1. shorted capacitor of monoclinic (P21/c) HfO2 (001) between RuAl(110) electrodes, 8 cation planes thick, clamped to the polar phase's lattice, twofold axis a along the polar phase's long axis, CsCl-type RuAl strained to fit the film, abrupt single-domain model: spin-polarized r2SCAN+rVV10 on geometries relaxed without spin (remark: not checked against measurements) energy difference ΔE with respect to the equivalent polar-film capacitor -37 meV per formula unit